Calculated properties

| formula | theory | remark | adsorption Gibbs free energy ΔG_ads(T, p) at T = 200 °C and p = 10 Pa, harmonic approximation [eV] | adsorption Gibbs free energy ΔG_ads(T, p) at T = 300 °C and p = 10 Pa, harmonic approximation [eV] | adsorption Gibbs free energy ΔG_ads(T, p) at T = 400 °C and p = 10 Pa, harmonic approximation [eV] |
|---|---|---|---|---|---|
| CH3Cl adsorbed on Si-terminated PtSi(011) (axes b < a < c) | r2SCAN+rVV10//rev-vdW-DF2 | the same calculation in rev-vdW-DF2 missed its lab check on binding energies | 0.62 | 0.82 | 1.02 |
| CH3NCH2 adsorbed on Mo/Si-terminated tetragonal MoSi2(110) | RPBE//rev-vdW-DF2 | the same calculation in rev-vdW-DF2 missed its lab check on binding energies | 0.37 | 0.65 | 0.93 |
| SiCl3CH2CHCH2 on Si-terminated RhSi(011) (MnP prototype, axes b < a < c) | r2SCAN+rVV10//rev-vdW-DF2 | the same calculation in rev-vdW-DF2 missed its lab check on binding energies | 0.25 | 0.56 | 0.87 |
| CH3C(CH2)CCH adsorbed on Ru/Si-terminated CsCl-type RuSi(110) | rev-vdW-DF2 | this method missed its lab check on binding energies | -0.92 | -0.60 | -0.28 |
| W(110) with adsorbed SiH2Br2 | r2SCAN+rVV10//rev-vdW-DF2 | the same calculation in rev-vdW-DF2 missed its lab check on binding energies; some starts fell apart, so it may be short-lived | -2.04 | -1.78 | -1.52 |
| Al(CH3)Br2 adsorbed on Al-terminated Al3Ta(110) | r2SCAN+rVV10//rev-vdW-DF2 | the same calculation in rev-vdW-DF2 missed its lab check on binding energies | -0.88 | -0.61 | -0.35 |
| I2 on Ni/Si-terminated NiSi(111) | r2SCAN+rVV10//rev-vdW-DF2 | the same calculation in rev-vdW-DF2 missed its lab check on binding energies; some starts fell apart, so it may be short-lived | 0.09 | 0.32 | 0.55 |
| Ru(0001) with adsorbed AlH2Cl | rev-vdW-DF2 | this method missed its lab check on binding energies | -2.34 | -2.09 | -1.85 |
| Ni(111) with adsorbed SiCl2 | optB88-vdW//rev-vdW-DF2 | the same calculation in rev-vdW-DF2 missed its lab check on binding energies | -1.53 | -1.29 | -1.04 |
| Mo(110) with adsorbed BI3 | rev-vdW-DF2 | this method missed its lab check on binding energies; some starts fell apart, so it may be short-lived | -0.24 | 0.02 | 0.27 |
| CH3C(CH2)NH2 on Ni-terminated δ-Ni2Si(100), indexed with b < a < c | optB88-vdW//rev-vdW-DF2 | the same calculation in rev-vdW-DF2 missed its lab check on binding energies | -0.44 | -0.16 | 0.13 |
| CH3OH on Al/Co-terminated CoAl(110) | rev-vdW-DF2 | this method missed its lab check on binding energies | 0.54 | 0.76 | 0.98 |